DFT results

GW (G₀W₀@r²SCAN) gives Ge substituting for O (site 5 of 5) in beta-V2O5 [P21/m] (1 in 20) a computed gap between filled and empty levels of 0.782 eV. HSE06 predicts that Cs_{Ba} in BaCuN [P4₂/mmc, no. 131] (1 out of 8) has a computed gap between filled and empty levels of 0.000 eV.